According to rev-vdW-DF2, the band of the O-H stretch of hydrogen-bonded OH bonded to Si (one mode per cell) at the reacting site after the step O-H* + SiMe3Cl → O-SiMe2Cl* + CH4 on a-SiO$_2$ with 4.1 surface OH sites per nm² (1.5 nm² cell) (remark: not checked against measurements; one small patch, and a learned potential made the glass; the product may have lower forms) has an infrared intensity (per cell, field normal to the surface) of 14 km/mol.